First-principles data

oxygen vacancy, amorphous InGaZnO4, 270 K/ps cooling (168-atom sample no. 1, Fermi level at the conduction band minimum, against ½O2) was studied in DFT (r2SCAN) (remark: a learned potential made the glass; not checked against measurements; corrected for the glass's own relaxation), where its lowest defect formation energy over all sites, charge state +2 equals 2.05 eV.